DFT results

[r2SCAN with HSE06 band edges] V₂B₃ in contact with c-BN(001) (remark: this method failed its lab check): barrier height Φ_Bn = 2.76 eV, barrier height Φ_Bp = 3.02 eV